Calculated properties

ZrVNi (#74)
functional: r2SCAN meta-GGA
ω_p: 2.90 eV
v_F,rms: 2.02 ×10⁵ m/s
ρ_0 × λ: 12.8 ×10⁻¹⁶ Ω m²
smallest intraband plasma frequency: 2.62 eV
Drude plasma energy (maximum over directions): 3.30 eV
ρλ along the most favorable axis: 10.6 ×10⁻¹⁶ Ω m²

CaMg₃Ag (#65)
functional: r2SCAN meta-GGA
ω_p: 5.23 eV
v_F,rms: 7.52 ×10⁵ m/s
ρ_0 × λ: 14.3 ×10⁻¹⁶ Ω m²
smallest intraband plasma frequency: 4.35 eV
Drude plasma energy (maximum over directions): 5.82 eV
ρλ along the most favorable axis: 12.4 ×10⁻¹⁶ Ω m²

Sr2Zn (Pnma)
functional: r2SCAN meta-GGA
ω_p: 2.04 eV
v_F,rms: 2.71 ×10⁵ m/s
ρ_0 × λ: 35.0 ×10⁻¹⁶ Ω m²
smallest intraband plasma frequency: 1.47 eV
Drude plasma energy (maximum over directions): 2.72 eV
ρλ along the most favorable axis: 21.8 ×10⁻¹⁶ Ω m²

Ba₃YFe₂O₈ (#164)
functional: r2SCAN+U
ω_p: 0.81 eV
v_F,rms: 0.72 ×10⁵ m/s
ρ_0 × λ: 57.8 ×10⁻¹⁶ Ω m²
smallest intraband plasma frequency: 0.75 eV
Drude plasma energy (maximum over directions): 0.84 eV
ρλ along the most favorable axis: 55.4 ×10⁻¹⁶ Ω m²

LaIn3Bi2 (C2/c)
functional: r2SCAN+rVV10
ω_p: 3.44 eV
v_F,rms: 5.13 ×10⁵ m/s
ρ_0 × λ: 23.7 ×10⁻¹⁶ Ω m²
smallest intraband plasma frequency: 3.21 eV
Drude plasma energy (maximum over directions): 3.77 eV
ρλ along the most favorable axis: 20.3 ×10⁻¹⁶ Ω m²

LaY₂Sn (#123)
functional: r2SCAN meta-GGA
ω_p: 3.56 eV
v_F,rms: 4.01 ×10⁵ m/s
ρ_0 × λ: 16.1 ×10⁻¹⁶ Ω m²
smallest intraband plasma frequency: 3.49 eV
Drude plasma energy (maximum over directions): 3.69 eV
ρλ along the most favorable axis: 15.1 ×10⁻¹⁶ Ω m²

Mg₆In₅Sb (#10)
functional: r2SCAN meta-GGA
ω_p: 7.14 eV
v_F,rms: 11.0 ×10⁵ m/s
ρ_0 × λ: 11.1 ×10⁻¹⁶ Ω m²
smallest intraband plasma frequency: 6.66 eV
Drude plasma energy (maximum over directions): 7.97 eV
ρλ along the most favorable axis: 9.38 ×10⁻¹⁶ Ω m²

Pd₈InSb₂ (#12)
functional: r2SCAN meta-GGA
ω_p: 4.52 eV
v_F,rms: 6.02 ×10⁵ m/s
ρ_0 × λ: 15.3 ×10⁻¹⁶ Ω m²
smallest intraband plasma frequency: 4.00 eV
Drude plasma energy (maximum over directions): 4.86 eV
ρλ along the most favorable axis: 13.2 ×10⁻¹⁶ Ω m²

ScNbRu2 (Pmma)
functional: r2SCAN meta-GGA
ω_p: 4.23 eV
v_F,rms: 6.34 ×10⁵ m/s
ρ_0 × λ: 18.1 ×10⁻¹⁶ Ω m²
smallest intraband plasma frequency: 3.60 eV
Drude plasma energy (maximum over directions): 4.60 eV
ρλ along the most favorable axis: 15.3 ×10⁻¹⁶ Ω m²

Ca₃RhN₃ (#63)
functional: r2SCAN meta-GGA
ω_p: 1.25 eV
v_F,rms: 1.48 ×10⁵ m/s
ρ_0 × λ: 50.6 ×10⁻¹⁶ Ω m²
smallest intraband plasma frequency: 0.40 eV
Drude plasma energy (maximum over directions): 1.58 eV
ρλ along the most favorable axis: 30.7 ×10⁻¹⁶ Ω m²

TiRuRhIr (Pmmm)
functional: r2SCAN meta-GGA
ω_p: 6.65 eV
v_F,rms: 4.77 ×10⁵ m/s
ρ_0 × λ: 5.91 ×10⁻¹⁶ Ω m²
smallest intraband plasma frequency: 6.33 eV
Drude plasma energy (maximum over directions): 6.85 eV
ρλ along the most favorable axis: 5.52 ×10⁻¹⁶ Ω m²

MgRh₂Si (#123)
functional: r2SCAN meta-GGA
ω_p: 4.98 eV
v_F,rms: 5.88 ×10⁵ m/s
ρ_0 × λ: 14.5 ×10⁻¹⁶ Ω m²
smallest intraband plasma frequency: 4.82 eV
Drude plasma energy (maximum over directions): 5.28 eV
ρλ along the most favorable axis: 9.79 ×10⁻¹⁶ Ω m²